Calculated properties

CuSn2 in Fm-3m
functional: PBEsol
GH: 12.47 GPa
Young's modulus E in the Hill approximation: 35.40 GPa
C11: 116.1 GPa
C12: 52.30 GPa
C44: 5.84 GPa
Poisson's ratio νH in the Hill approximation: 0.420

RbBiSTe in R3m, #160
functional: LDA
GH: 20.83 GPa
Young's modulus E in the Hill approximation: 53.12 GPa
C11: 69.07 GPa
C12: 21.99 GPa
C13: 27.80 GPa